Calculated properties

Crystal	Space group	Case	Method	Remark	Isotropic hyperfine constant a of yttrium-89 [MHz]	Anisotropic ⁸⁹Y hyperfine parameter b (A∥ = a + 2b) [MHz]
cubic yttrium sesquioxide	#206	fluorine-for-oxygen substitution next to a fluorine-for-oxygen substitution, charge -1, spin 1/2, about C1 symmetry, nucleus: Y with 6 O at 2.25 to 2.37 Å, 3.65 Å from the atom with the most spin	PBEsol on HSE06 geometries	hardly checked against measurements for such a metal; the orbital term is left out, and may be large; the isotropic part lacks core polarization	-17.6	-2.92